DFT results

Mg3Cd5SbN (P4mm, tetragonal) by r²SCAN → volume per atom 19 Å³ per atom
KAgSe (Cmcm, orthorhombic), element: Ag by r2SCAN+rVV10, harmonic → square root of the one-axis MSD of silver atoms at 298 K calculated with the r²SCAN functional 0.176 Å